First-principles data

compound	symmetry	system	method	remark	result
bixbyite In2O3	Ia-3	interstitial C, charge +4, no free-carrier scattering	PBEsol (partly with r2SCAN force constants) + T-matrix and Boltzmann transport	the same calculation in r2SCAN missed its lab check on dopants that give free carriers; the defect's scattering is probably a little low	κL at 300 K with 1 × 10¹⁷ defects/cm³ 12.8 W m⁻¹ K⁻¹; lattice thermal conductivity κL (300 K, 1e18 defects/cm³) 12.7 W m⁻¹ K⁻¹; lattice thermal conductivity κl (300 K, 1e19 defects/cm³) 11.8 W m⁻¹ K⁻¹; 300 K lattice thermal conductivity at a defect density of 1E20 cm-3 8.08 W m⁻¹ K⁻¹
4H-SiC	-	La_C center, 4H polytype, hexagonal (h) C site, charge +2, 1 unpaired electron, La relaxed off the site, no free-carrier scattering, 1e20 defects/cm³, averaged over directions	PBEsol (partly with r2SCAN force constants) + T-matrix and Boltzmann transport	the same calculation in r2SCAN missed its lab check on dopants that give free carriers; the defect's scattering is probably a little low; leaves out scattering by the defect's spin or reorientation; from a small supercell, whose images affect the defect strongly; sensitive to a small gap between the defect's levels	300 K lattice thermal conductivity with phonon MFPs boundary-limited to 20 nm 20.5 W m⁻¹ K⁻¹; 300 K lattice thermal conductivity with phonon MFPs boundary-limited to 100 nm 37.4 W m⁻¹ K⁻¹; 300 K lattice thermal conductivity with phonon MFPs boundary-limited to 1000 nm 53.4 W m⁻¹ K⁻¹
β-Ga2O3	C2/m	Cd_Ga center, octahedral Ga site, charge -1, no free-carrier scattering, 1e20 defects/cm³, averaged over directions	HSE06 (partly with r2SCAN force constants) + T-matrix and Boltzmann transport	the same calculation in r2SCAN missed its lab check on dopants that give free carriers	lattice thermal conductivity κL at 300 K in the mass-only approximation for defect scattering 15.7 W m⁻¹ K⁻¹
ZnInGaO4	R3m	Co_In center, ordered model, charge +1, 1 unpaired electron, no free-carrier scattering, 1e20 defects/cm³, averaged over directions	PBEsol (partly with r2SCAN force constants) + T-matrix and Boltzmann transport	the same calculation in r2SCAN missed its lab check on dopants that give free carriers; the defect's scattering is probably a little low; leaves out scattering by the defect's spin or reorientation; the change in the bonds probably reaches beyond the atoms calculated; the real, disordered material conducts heat much less well; sensitive to a small gap between the defect's levels	300 K lattice thermal conductivity with phonon MFPs boundary-limited to 20 nm 4.87 W m⁻¹ K⁻¹; 300 K lattice thermal conductivity with phonon MFPs boundary-limited to 100 nm 8.39 W m⁻¹ K⁻¹; 300 K lattice thermal conductivity with phonon MFPs boundary-limited to 1000 nm 14.0 W m⁻¹ K⁻¹
β-Si3N4	P63/m	vanadium on the Si site, charge +1, no free-carrier scattering, 1e20 defects/cm³, averaged over directions	HSE06 (partly with r2SCAN force constants) + T-matrix and Boltzmann transport	the same calculation in r2SCAN missed its lab check on dopants that give free carriers; this method makes the pure crystal's conductivity far too high	lattice thermal conductivity κL at 300 K in the mass-only approximation for defect scattering 161 W m⁻¹ K⁻¹
AlN	-	Ag_Al center, charge +1, 3 unpaired electrons, no free-carrier scattering, 1e20 defects/cm³, averaged over directions	PBEsol (partly with r2SCAN force constants) + T-matrix and Boltzmann transport	the same calculation in r2SCAN missed its lab check on dopants that give free carriers; the defect's scattering is probably a little low; leaves out scattering by the defect's spin or reorientation; from a small supercell, whose images affect the defect strongly	lattice thermal conductivity at 300 K with defect scattering from force-constant changes only 160 W m⁻¹ K⁻¹
BN	F-43m	Co on B's site, neutral, 2 unpaired electrons, 1e20 defects/cm³	PBEsol (partly with r2SCAN force constants) + T-matrix and Boltzmann transport	the same calculation in r2SCAN missed its lab check; leaves out scattering by the defect's spin or reorientation; rough, as its electronic state depends on the k-points; the force constants are rough; sensitive to a small gap between the defect's levels	lattice thermal conductivity κL at 300 K in the mass-only approximation for defect scattering 384 W m⁻¹ K⁻¹; lattice thermal conductivity at 300 K with defect scattering from force-constant changes only 399 W m⁻¹ K⁻¹
ZnO	-	Na_i center, charge +1, no free-carrier scattering, averaged over directions	HSE06 (partly with r2SCAN force constants) + T-matrix and Boltzmann transport	the same calculation in r2SCAN missed its lab check on dopants that give free carriers; the defect's scattering is probably a little low	κL at 300 K with 1 × 10¹⁷ defects/cm³ 54.1 W m⁻¹ K⁻¹; lattice thermal conductivity κL (300 K, 1e18 defects/cm³) 53.9 W m⁻¹ K⁻¹; lattice thermal conductivity κl (300 K, 1e19 defects/cm³) 51.6 W m⁻¹ K⁻¹; 300 K lattice thermal conductivity at a defect density of 1E20 cm-3 39.2 W m⁻¹ K⁻¹; lattice thermal conductivity κL (300 K, 1e21 defects/cm³) 18.0 W m⁻¹ K⁻¹
zinc-blende ZnSe	F-43m	interstitial Fe, charge +1, 3 unpaired electrons, no free-carrier scattering, 1e20 defects/cm³	r2SCAN + T-matrix and Boltzmann transport	this method missed its lab check on dopants that give free carriers; the defect's scattering is probably a little low; leaves out scattering by the defect's spin or reorientation	300 K lattice thermal conductivity with phonon MFPs boundary-limited to 20 nm 3.45 W m⁻¹ K⁻¹; 300 K lattice thermal conductivity with phonon MFPs boundary-limited to 100 nm 6.33 W m⁻¹ K⁻¹; 300 K lattice thermal conductivity with phonon MFPs boundary-limited to 1000 nm 10.2 W m⁻¹ K⁻¹
Ge	-	Ir_Ge center, neutral, 1 unpaired electron, 1e20 defects/cm³	r2SCAN + T-matrix and Boltzmann transport	this method missed its lab check; leaves out scattering by the defect's spin or reorientation	300 K lattice thermal conductivity with phonon MFPs boundary-limited to 20 nm 6.30 W m⁻¹ K⁻¹; 300 K lattice thermal conductivity with phonon MFPs boundary-limited to 100 nm 11.2 W m⁻¹ K⁻¹; 300 K lattice thermal conductivity with phonon MFPs boundary-limited to 1000 nm 17.1 W m⁻¹ K⁻¹